Calculated properties

PBEsol on HSE06 geometries predicts that F on O's site next to interstitial H in alpha-Al2O3 (R-3c) (charge -1, spin 1/2, about C1 symmetry) (remark: this charge is never the stable one) has a net spin on all the Al atoms of 0.50 electrons, a net spin on all the F atoms of 0.07 electrons, a net spin on all the H atoms of 0.14 electrons and a net spin on all the O atoms of 0.30 electrons.